Calculations on the reaction O-H* + MoOF4 → O-MoOF3* + HF on amorphous MoO3 with 4.1 OH per nm² (a model of molybdenum's native oxide) (1.46 nm² cell) with r2SCAN+rVV10 (remark: this method missed its lab check on barriers; a lower path may exist; from a constrained structure, not a true saddle; one patch of a glass that a learned potential made) yield an activation barrier from the adsorbed state of 0.65 eV and an ETS − E(separated reactants) of -0.41 eV.
With RPBE//r2SCAN+rVV10, we obtain for the etch step (*C)3SiH + HCl(g) → (*C)2SiHCl + *CH (HCl breaking the Si-C back bond) on H-terminated 4H-SiC(0001) (one H per surface Si atom) (simulation cell of 0.98 nm²) (remark: r2SCAN+rVV10 missed its lab check on barriers; on the hexagonally stacked one of this polytype's two terraces) an activation energy from the adsorbed state of 2.97 eV, a relative TS energy (separated reactants = 0) of 3.01 eV, a backward activation energy Ea,b of 1.29 eV and an effective barrier (largest energy rise from an earlier to a later state along the pathway) of 3.01 eV.
Calculations on the reaction N-H* + Ti(NMe2)4 → N-Ti(NMe2)3* + HNMe2 (first ligand exchange) on β-Si3N4(0001) with 6.0 NH2 and 6.0 NH per nm² (1.50 nm² cell) with rev-vdW-DF2//r2SCAN+rVV10 (remark: r2SCAN+rVV10 missed its lab check on barriers) yield an activation energy from the adsorbed state of 1.23 eV, a saddle-point energy relative to the separated reactants of 0.51 eV and a reverse activation energy from the adsorbed products of 0.39 eV.
Calculations on the etch step (*Ge)2(*SiH)GeH + H2O(g) → (*Ge)2GeH(OH) + *SiH2 (H2O breaking the Ge-Si dimer bond) on Si0.5Ge0.5(100) (2×1) reconstruction with one H on each atom of the dimers (surface area of 1.22 nm² per cell) with RPBE//r2SCAN+rVV10 (remark: r2SCAN+rVV10 missed its lab check on barriers; one random arrangement of the alloy) yield an activation energy from the adsorbed state of 1.43 eV, a transition-state energy vs. reactants at infinite separation of 1.53 eV, an activation barrier in the reverse direction of 1.21 eV and an overall activation energy, taken as the largest climb from any state to a later one of 1.53 eV.
Calculations on the reaction EtSH → SEt* + H* (by S-H scission, opening one of the surface's Si-O bonds; EtSH = ethanethiol) on a-SiO2 slab with 4.1 surface OH per nm² (A = 1.45 nm² per cell) with HSE06-D3(BJ)//r2SCAN+rVV10 (remark: r2SCAN+rVV10 missed its lab check on barriers; a lower path may exist; one patch of a glass that a learned potential made; the slab has a lower form) yield an activation barrier from the adsorbed state of 1.85 eV and an ETS − E(separated reactants) of 0.95 eV.
With RPBE//r2SCAN+rVV10, we obtain for the reaction O-SnMe3* + H2O → O-SnMe2(OH)* + CH4 (co-reactant's ligand exchange; following O-H* + SnMe4 → O-SnMe3* + CH4; the grafted Sn is bonded to one O of the surface) on amorphous InGaZnO4 with an areal OH density of 6.9 groups/nm² (A = 1.16 nm² per surface cell) (remark: r2SCAN+rVV10 missed its lab check on barriers; a lower path may exist; one patch of a glass that a learned potential made) an activation energy from the adsorbed state of 0.83 eV, a saddle-point energy relative to the separated reactants of 0.96 eV, a reverse activation energy from the adsorbed products of 1.73 eV and an overall kinetic barrier for reaction and desorption (largest cumulative climb between any state and a later one) of 0.96 eV.
Calculations on the reaction Si4H10(g) → Si2H5* + Si2H5* (dissociative adsorption) at two bonded surface atoms (bare Ge and bare Ge) on otherwise hydrogen-covered germanium (110) surface (A = 1.36 nm² per surface cell) with r2SCAN+rVV10 (remark: this method missed its lab check on barriers) yield an activation energy from the adsorbed state of 0.78 eV, a saddle-point energy relative to the separated reactants of 0.17 eV, a ΔE‡_rev of 2.23 eV and an overall reaction barrier, maximum energy rise from any state to a subsequent state of 0.78 eV.
Calculations on the reaction SiH3CH3(g) → SiH2CH3* + H* (dissociative adsorption) at the two atoms of one dimer (bare Si and bare Si) on clean 2×1 reconstruction of Si(001), using a four-dimer slab cell (A = 1.18 nm² per surface cell) with r2SCAN+rVV10 (remark: this method missed its lab check on barriers) yield an activation energy from the adsorbed state of 0.29 eV, a saddle-point energy relative to the separated reactants of -0.32 eV, a ΔE‡_rev of 2.03 eV and an overall reaction barrier, maximum energy rise from any state to a subsequent state of 0.29 eV.
Calculations on the reaction S-H* + MoO2Cl2 → S-MoO2Cl* + HCl (first ligand exchange) on zinc-blende ZnS(110), with one H2S for each top Zn, a third of them split into SH and H (A = 1.22 nm² per surface cell) with HSE06-D3(BJ)//r2SCAN+rVV10 (remark: r2SCAN+rVV10 missed its lab check on barriers; the reference surface relaxed to a lower form) yield an activation energy from the adsorbed state of 0.82 eV, a saddle-point energy relative to the separated reactants of -0.18 eV, a reverse activation energy from the adsorbed products of 0.61 eV and an overall kinetic barrier for reaction and desorption (largest cumulative climb between any state and a later one) of 0.82 eV.
With rev-vdW-DF2//r2SCAN+rVV10, we obtain for the reaction O-H* + APTES → O-Si(OEt)2(C3H8N)* + EtOH (APTES = (3-aminopropyl)triethoxysilane) on amorphous HfO2 with 6.7 OH per nm² (1.19 nm² cell) (remark: r2SCAN+rVV10 missed its lab check on barriers; one patch of a glass that a learned potential made) an activation barrier from the adsorbed state of 1.01 eV and an ETS − E(separated reactants) of -0.78 eV.
Calculations on the reaction Mo(MeCp)(CO)2(NO) → Mo(MeCp)(CO)2* + NO* (Mo(MeCp)(CO)2(NO) = dicarbonyl(methylcyclopentadienyl)(nitrosyl)molybdenum) on clean Pt(111) surface (A = 1.07 nm² per cell) with rev-vdW-DF2//r2SCAN+rVV10 (remark: r2SCAN+rVV10 missed its lab check on barriers; its electronic state is in doubt) yield an activation barrier from the adsorbed state of 0.12 eV and an ETS − E(separated reactants) of -2.59 eV.
With r2SCAN+rVV10, we obtain for the reaction O-H* + MoCl5 → O-MoCl4* + HCl at a full inhibitor layer of bis(dimethylamino)dimethylsilane (bound by SiMe2(NMe2)2 + H* → SiC4H12N* + C2H7N; 3.1 per nm²), less one molecule per cell, on a-Ta2O5 slab with 4.7 surface OH per nm² (A = 1.27 nm² per cell) (remark: not checked against measurements; an unconfirmed saddle; one patch of a glass that a learned potential made; other bonds change too; the adsorbed precursor is ionized, so this holds only at about one per cell; the slab has a lower form) an activation barrier from the adsorbed state of 0.30 eV.